reaction cyclo[C(CH2CH3)CH2CH2CHCH]* → EtCpH* + H* on Ru(10-15), EtCpH: 1-ethylcyclopentadiene / optB88-vdW//rev-vdW-DF2 (remark: the same calculation in rev-vdW-DF2 missed its lab check) / activation barrier from the adsorbed reactant: 0.26 eV